Calculated properties

Ga4PAsSb2 (Pm), +1.2% uniaxial strain along [100]
functional: SevenNet-l3i5 (machine-learned potential)
volume: 26 Å³/atom